Calculated properties

According to r2SCAN, Al1 V5 (P-3m1) has a magnetization M of 0.0 Bohr magnetons per atom. At the PBEsol level, Al2 Au3 Ga1 Os2 (P4/mmm) shows a mean atomic volume of 15 Å³/atom.